DFT results

We ran r2SCAN+rVV10 on Be-substituted polar orthorhombic HfO2 with Be on 3.12% of cation sites and 1.56% of the O sites vacant to compensate it ((001) film, 0% biaxial strain, Hf31BeO63 SQS cell, single domain, axis 1 = long axis, axis 3 ∥ P (fluorite reference)) (remark: not checked against measurements) and found that its elastic tensor component C44 is 93 GPa, its elastic tensor component C55 is 89 GPa and its elastic tensor component C66 is 129 GPa.